Computed values

[r2SCAN meta-GGA] La4PdCu (P4/mcc, no. 124): ΔE_f = -0.29 eV per atom
[r2SCAN meta-GGA] VMnB4 (I-4m2, no. 119): ΔE_f = -0.50 eV per atom
[r2SCAN meta-GGA] Ta3MoZn8 (P3m1, no. 156): ΔE_f = -0.15 eV per atom
[r²SCAN+rVV10] C18H16FNO2S2 (P-1, no. 2): ΔE_f = -0.15 eV per atom
[r²SCAN+rVV10] K2PbNp3S8 (R3m, no. 160): ΔE_f = -1.55 eV per atom
[r2SCAN meta-GGA] Sc4W2Zn3C3 (C2/c, no. 15): ΔE_f = -0.45 eV per atom
[r2SCAN meta-GGA] TiVCr (Imma, no. 74): ΔE_f = 0.07 eV per atom
[r²SCAN+U+rVV10] Ge2VF8 (P-1, no. 2): ΔE_f = -2.54 eV per atom
[r²SCAN+rVV10] TlAuSe (Imma, no. 74): ΔE_f = -0.27 eV per atom
[r²SCAN+U] PbMn3(PO4)3 (Imma): ΔE_f = -2.36 eV per atom
[r²SCAN+rVV10] Al2S2IBr (Cm, no. 8): ΔE_f = -1.12 eV per atom
[r2SCAN meta-GGA] Sc3Ag2Sn4 (C2/m): ΔE_f = -0.41 eV per atom
[r2SCAN meta-GGA] Ba2AgIn3Ge4 (P-4m2, no. 115): ΔE_f = -0.38 eV per atom
[r²SCAN+rVV10] PdIn10S10 (Pbam): ΔE_f = -0.66 eV per atom
[r2SCAN meta-GGA] CuPdTe4 (P2/m, no. 10): ΔE_f = -0.17 eV per atom
[r2SCAN meta-GGA] MgRh4Ir (C2/m, no. 12): ΔE_f = -0.11 eV per atom
[r2SCAN meta-GGA] La2Co5Ga4 (Fmmm, no. 69): ΔE_f = -0.26 eV per atom
[r²SCAN+U] Ra2PuSnO6 (Fm-3m, no. 225): ΔE_f = -2.92 eV per atom
[r²SCAN+rVV10] Tl2PmTbSe4 (P2/m): ΔE_f = -1.60 eV per atom
[r²SCAN+rVV10] P4N3Cl11 (R3, no. 146): ΔE_f = -0.78 eV per atom
[r²SCAN+rVV10] RbMo3Te3 (P63/m, no. 176): ΔE_f = -0.59 eV per atom
[r2SCAN meta-GGA] Mg16Al12F (Cm, no. 8): ΔE_f = -0.13 eV per atom
[r²SCAN+rVV10] K2SrCd2Se4 (C2/m, no. 12): ΔE_f = -1.34 eV per atom
[r²SCAN+rVV10] K3NpSb2Te6 (C2/m, no. 12): ΔE_f = -0.88 eV per atom